Computed values

DD-r2SCAN predicts that substitutional Re on the Sn site in rutile tin dioxide (most stable geometry for each charge state) (remark: the supercell may bias an open shell's anisotropy; not checked against measurements) has a lowest principal value of the defect elastic dipole, q = +1, Fermi energy at the valence-band maximum (expansion positive) of -8.0 eV, a middle eigenvalue of the elastic dipole tensor, charge state +1, E_F at the valence band maximum (positive for lattice expansion) of -5.7 eV and a highest elastic dipole principal value for the defect with charge +1, Fermi level at the top of the valence band (expansion positive) of -2.4 eV. r2SCAN gives a F–vacancy defect pair (F_O–V_O) in α-quartz GeO2 (P3_121) (in its lowest form at each charge) (remark: not checked against measurements) a lowest principal value of the defect elastic dipole, q = +1, Fermi energy at the valence-band maximum (expansion positive) of -4.3 eV, a middle eigenvalue of the elastic dipole tensor, charge state +1, E_F at the valence band maximum (positive for lattice expansion) of -4.0 eV and a highest elastic dipole principal value for the defect with charge +1, Fermi level at the top of the valence band (expansion positive) of 1.3 eV. HSE06 gives a F–Zr defect pair (F_O–Zr_Hf) in monoclinic HfO2 (P2_1/c) (in its lowest form at each charge) (remark: not checked against measurements) a lowest principal value of the defect elastic dipole, q = -1, Fermi energy at the valence-band maximum (expansion positive) of 0.5 eV, a middle eigenvalue of the elastic dipole tensor, charge state -1, E_F at the valence band maximum (positive for lattice expansion) of 4.0 eV and a highest elastic dipole principal value for the defect with charge -1, Fermi level at the top of the valence band (expansion positive) of 11.1 eV. HSE06 gives a B–Ca defect pair (B_Al–Ca_Al) in AlN (in its lowest form at each charge) (remark: not checked against measurements) a lowest principal value of the defect elastic dipole, q = +1, Fermi energy at the valence-band maximum (expansion positive) of 3.2 eV, a middle eigenvalue of the elastic dipole tensor, charge state +1, E_F at the valence band maximum (positive for lattice expansion) of 11.8 eV and a highest elastic dipole principal value for the defect with charge +1, Fermi level at the top of the valence band (expansion positive) of 17.7 eV.